Calculated properties

When wurtzite Al₀.₈₃Sc₀.₁₇N containing 2.08 at.% indium relative to total cations (unstressed, one Al₃₉Sc₈InN₄₈ SQS, +P to −P along the lowest unconstrained path located, 48 f.u. switched) is calculated with PBEsol (remark: not checked against measurements), the activation barrier for ferroelectric switching is 77.5 meV per formula unit. We ran PBEsol on the Σ5 (001) twist grain boundary in fcc Cu (remark: not checked against measurements) and found that its work of separation (W_sep) is 2.80 J m-2. When a surface O atom (bonded to H and Al, and to Al of the adsorbate; 0.1 Å below the adsorbate-free surface's top heavy atom) beside intact adsorbed AlMe2Cl on a-Al₂O₃ with OH coverage of 7.2 nm⁻² (θ = 0.90 nm⁻²) is calculated with PBEsol ΔSCF on r2SCAN+rVV10 geometries (remark: its lab check passed, but had no case like this; one small patch, and a learned potential made the glass; the surface is metastable, as it has a lower form; a bond of the surface opens), the oxygen 1s ionisation energy referred to the adsorbate-free surface's vacuum level after calibration against a single measured line is 538.02 eV and the oxygen 1s core-electron binding energy shift (ΔCEBE) from the same level in the substrate is 1.98 eV. We ran PBEsol on the band of the N-H stretch of weakly hydrogen-bonded NH bonded to three Al (one mode per cell) at the reacting site before the step N-H* + Hf(NEtMe)4 → N-Hf(NEtMe)3* + HNEtMe on AlN(10-10), with one NH2 on each top Al and one H on each top N (0.9 nm² cell) and found that its band position (harmonic approximation) is 3140 cm⁻¹. When a single F atom inserted into amorphous Ru₅₀Ta₅₀ (results from individual cells averaged) is calculated with r2SCAN on a learned potential's geometries (remark: a learned potential made the glass), the mean hop length along the easiest endless path is 1.7 Å. We ran r2SCAN on PBEsol geometries on non-crystalline WSi₂ (quenched from the melt) (remark: not fully relaxed; a learned potential made the glass) and found that its density of states at the Fermi energy N(EF) is 0.34 states/(eV atom) and its energy above the I4/mmm crystal is 0.478 eV/atom. When an O atom (bonded to 2 Ga and 1 Zn; 3.68 Å from the defect) at interstitial H (charge -1; as a hydroxyl; nearest metals Zn at 2.5 Å, In at 2.7 Å, In at 2.7 Å, Zn at 3.1 Å and In at 3.3 Å) in low-density a-InGaZnO₄ model with ρ = 5.24 g·cm⁻³ is calculated with HSE06 on r2SCAN geometries (remark: such values missed their lab check; a learned potential made the glass; it may ionize in a larger cell; metals trap two of the electrons, and in HSE06 such forms are almost never as stable as charge +1; includes a lasting rearrangement of the glass), the ¹⁷O quadrupole coupling constant (C_Q) is 5.58 MHz. When SiCl₄ on α-cristobalite SiO₂ (101) with 4.9 F per square nanometre (0.61 intact molecules per nm²) is calculated with r2SCAN+rVV10, the shortest non-bonded adsorbate Cl to surface Si distance is 3.69 Å and the largest change in Si-Cl bond length on adsorption is 0.010 Å. When the Hᵢ-Mn_Ga associate in alpha-gallium nitride (charge +1, Cs symmetry, local vibrational mode: the 4th highest of 4, mostly of atoms other than the defect's H, in a phonon gap) is calculated with r2SCAN (remark: its lab check passed, but had no case like this), the deuterium isotopic shift Δν in the harmonic approximation (D substituted for the defect H) is -25.1 cm⁻¹, the harmonic frequency ratio r = ω(H)/ω(D) for deuterium substitution of the defect's hydrogen is 1.055 and the harmonic ¹⁴N → ¹⁵N isotope shift for an N atom 1.02 Å from the defect H atom is -10.4 cm⁻¹. When an O atom (bonded to 2 In and 1 Ga at 1.84 to 2.16 Å) in amorphous 1:3:2 indium-gallium-zinc oxide (quenched sample no. 5, free of defects) is calculated with r2SCAN (remark: such values missed their lab check; a learned potential made the glass), the ¹⁷O quadrupole coupling constant (C_Q) is 5.79 MHz and the electric field gradient asymmetry parameter is 0.12. When Cd on C's site in 3C-SiC (F-43m) is calculated with DD-RSH-CAM, the (4+/3+) level relative to the valence band maximum is 0.74 eV and the (4+/3+) level's depth below the conduction band minimum is 1.71 eV. We ran r2SCAN+rVV10 on a zinc film strained to the in-plane lattice constant of bare ZrN(100) (2 ML film) and found that its work function is 4.16 eV, its minimum interatomic distance between the first monolayer and substrate N is 2.17 Å, its q_Bader per atom (first layer) is 0.06 e and its layer-resolved Hirshfeld spin moment per atom of the top layer, absolute value is 0.00 μ_B. We ran r2SCAN + T-matrix and Boltzmann transport on Sb_C in diamond (carbon) (+1 charge state, 1 × 10²⁰ defects per cm³, excluding phonon scattering by free carriers) (remark: this method missed its lab check on dopants that give free carriers) and found that its κ_lat at room temperature with the defects modeled as pure mass disorder is 524 W/mK and its phonon thermal conductivity at room temperature with defect-induced force-constant changes but no mass difference is 910 W/mK. When the reaction MoCl5 → MoCl4* + Cl* on bare amorphous HfO2 (1.19 nm² cell, gas at 10 Pa) is calculated with transition-state theory on optB88-vdW//r2SCAN+rVV10 (remark: r2SCAN+rVV10 missed its lab check on sticking probabilities; an upper limit; no saddle was found; one patch of a glass that a learned potential made), the lg(r_net / s⁻¹) per site, competing pathways excluded, T = 150 °C is 4.2, the lg(r_net / s⁻¹) per site, competing pathways excluded, T = 250 °C is 4.1, the lg(r_net / s⁻¹) per site, competing pathways excluded, T = 350 °C is 4.1 and the lg(r_net / s⁻¹) per site, competing pathways excluded, T = 450 °C is 4.1. When the reaction Mo(NH2)(Cp)* → MoCp(NH)* + H* on Mo/N-terminated β-Mo2N(001) is calculated with harmonic transition-state theory on rev-vdW-DF2 (remark: this method missed its lab check on barriers), the base-10 logarithm of the forward reaction rate constant in s⁻¹ at 200 °C is 4.4, the base-10 logarithm of the forward reaction rate constant in s⁻¹ at 300 °C is 5.9, the base-10 logarithm of the forward reaction rate constant in s⁻¹ at 400 °C is 7.0 and the log10 of the reverse rate constant in s⁻¹ at 300 °C, per site at unit coverages is 1.6. When a Ga atom (neighbours O at 1.87, 1.89, 1.90 and 1.92 Å; nearest metal In at 3.06 Å; 1.97 Å from the defect) at an O vacancy (charge +1; the missing O was bonded to 1 In, 1 Ga and 1 Zn; nearest metals Zn at 1.7 Å, Ga at 2.0 Å, In at 2.2 Å, Ga at 2.8 Å and Zn at 3.5 Å) in amorphous 2:1:1 indium-gallium-zinc oxide is calculated with r2SCAN (remark: a learned potential made the glass; it may ionize in a larger cell; this form is never the stable one in HSE06), the s-orbital spin population in the atom's PAW sphere is 0.005 electrons, the p-electron spin moment of the atom within its PAW sphere is 0.008 electrons and the nd↑ − nd↓ in the atom's PAW sphere is 0.006 electrons. When Pt_2 cluster on the clean Ta-terminated θ-TaN(0001) surface (most stable configuration found, no reaction with the surface) is calculated with PBEsol (remark: the same calculation in r2SCAN+rVV10 missed its lab check; the program warned about an electronic state), the per-atom atomisation energy of the adsorbed cluster into gas-phase atoms, leaving the clean slab is 7.67 eV. We ran HSE06+rVV10 on r2SCAN+rVV10 geometries on single gallium adatom on suspended monolayer WS₂ (1H polytype) without defects (adsorption site, 81-atom periodic sheet) (remark: the spin state depends on the k-mesh) and found that its HOMO energy relative to the vacuum level on the atom's side is -3.75 eV and its E_LUMO vs. vacuum level on the side with the atom is -3.50 eV. We ran a collision-limit estimate on ωB97M-V//PBE0-D3(BJ) on the gas-phase reaction Zr(NMe2)4 → Zr(NMe2)3 + NMe2 (remark: not checked against measurements) and found that its log10 of an upper bound on the high-pressure rate constant in s⁻¹ at 200 °C is -21.2, its log10 of an upper bound on the high-pressure rate constant in s⁻¹ at 300 °C is -14.1 and its log10 of an upper bound on the high-pressure rate constant in s⁻¹ at 400 °C is -9.1. When layered hexagonal (held flat) GaN with Ca on 8.33% of the cation sites and Ti on 8.33% of the cation sites (stress-free, one quasi-random Ga40Ca4Ti4N48 cell) is calculated with PBEsol (remark: the same calculation in HSE06 missed its lab check), the calculated Eg (counting any defect levels) is 1.42 eV. We ran B2GP-PLYP-D3(BJ)//ωB97X-D3(BJ) on gaseous BMe3 (name: trimethylborane) and found that its vertical IP is 10.84 eV and its ionization energy (adiabatic) is 9.80 eV. We ran HSE06 on r2SCAN geometries on an O atom (bonded to 2 In and 1 Zn; to 2 In and 2 Zn without the defect; 2.91 Å from the defect) at an O vacancy (charge 0; the missing O was bonded to 2 In and 1 Ga; nearest metals Ga at 1.5 Å, In at 1.8 Å, Zn at 3.2 Å, In at 3.3 Å and Zn at 3.4 Å) in amorphous 5:1:6 indium-gallium-zinc oxide (remark: such values missed their lab check; a learned potential made the glass; includes a lasting rearrangement of the glass) and found that its ¹⁷O quadrupole coupling constant (C_Q) is 4.16 MHz. When the reactant complex of the gas-phase protolysis Si(CH3)3(N(CH3)2) + HCOOH → Si(CH3)3(OCHO) + HN(CH3)2 (singlet) is calculated with r2SCAN-D4//ωB97X-D3(BJ) (remark: not checked against measurements), the enthalpy relative to the separated reactants at 298 K is -53.9 kJ mol⁻¹. When the asymmetric 81° grain boundary (-5 -3 -2)/(1 -3 6) in MnP-type RhSi is calculated with r2SCAN (remark: not checked against measurements), the grain boundary energy is 1.31 J m-2.